DFT results

r²SCAN run on an O vacancy near the interface of amorphous Al2O3 on bixbyite In2O3(001), 1.1 Å into the amorphous Al2O3 from interface 2, total charge +1, reaction: H in the O vacancy → the vacancy + H on a nearby anion (remark: one path at one site in one model; an end point may not be fully relaxed; more than one step, with one saddle converged; the products have a lower arrangement; not checked against measurements) finished: barrier height for the reverse reaction = 0.89 eV
RPBE//rev-vdW-DF2 run on BHOC(CF3)(CHC(CF3)(O)) surface species on Cu(111) (remark: the same calculation in rev-vdW-DF2 missed its lab check) finished: formation energy w.r.t. BH3(g), H2O(g), CH4(g), HF(g) and H2(g) = 12.00 eV
ωB97M-V//ωB97X-D3(BJ) run on the gas-phase dissociation SiMe3(acac) → SiMe2(acac) + CH3, acac: acetylacetonato (remark: not checked against measurements) finished: energy required to break the bond at T = 0 K = 1.87 eV
LDA on r2SCAN+rVV10 geometries run on shorted parallel-plate capacitor made of (0001)-oriented WZ Al0.67Sc0.33N and (111)-oriented, tantalum-terminated TaN electrodes, monodomain ordered-alloy ferroelectric (zigzag minority-cation chains) 8 cation layers thick, B1 TaN constrained to its in-plane lattice, abrupt interfaces (remark: the same calculation in r2SCAN+rVV10 missed its lab check; the electrode is strained by up to 5.4%; a band edge is near the Fermi level in r2SCAN+rVV10, so carriers may spill into the film; includes any change in the interface's bonding) finished: switching-induced shift of the electron injection barrier (P away from minus toward the electrode) = 0.66 eV
RPBE//rev-vdW-DF2 run on reaction Ir(C2H4)2(Cp)* → Ir(cyclo[CCHCHCHCH])(C2H4)2* + H* on Ir(211) precovered with 5.5 H per nm², A = 1.82 nm² (remark: the clean surface's value is doubtful; it binds differently on the clean surface) finished: transition-state energy relative to that on the clean surface, both referenced to the gas phase = 1.92 eV
r²SCAN run on cubic GaAs, Hf substituting for Ga, in the q = +1 charge state finished: hafnium–arsenic distance for the 4 closest arsenic neighbors = 2.57 Å, Hf–As bond-stretching stiffness for each of the 4 As atoms closest to Hf = 8.7 eV/Å²
HSE run on wurtzite ZnO [P63mc], In on Zn's site next to a vacancy of Zn, charge 0, spin 1/2, about C1 symmetry, nucleus: Zn with 4 O at 1.93 to 2.00 Å, 2.0 Å from the atom with the most spin finished: CQ(⁶⁷Zn) = 17.4 MHz, quadrupole asymmetry parameter = 0.46, spin density integrated over the atom's Voronoi cell = 0.005 electrons, l = 0 projected spin population in the atom's PAW sphere = -0.005 electrons, p-orbital spin population in the atom's PAW sphere = -0.006 electrons, atomic d spin population ρd (PAW sphere) = 0.015 electrons
HSE06 on r2SCAN geometries run on amorphous In-Ga-Zn oxide (In:Ga:Zn = 2:1:2), O vacancy (charge +1; the missing O was bonded to 1 In, 1 Ga and 1 Zn; nearest metals Ga at 1.7 Å, Zn at 2.0 Å, In at 2.1 Å, In at 3.3 Å and Zn at 3.4 Å) (remark: not checked against measurements; a learned potential made the glass; the structure isn't a minimum in HSE06; this form is never the stable one in HSE06) finished: root-mean-square width of the entire electron spin resonance spectrum arising from indium, gallium and hydrogen hyperfine interactions = 51.7 mT, overall ESR hyperfine broadening from In, Ga and H nuclei (standard deviation σ, single dominant nucleus excluded) = 23.1 mT, unpaired-spin participation ratio relative to the cell size (about 160 atoms) = 0.059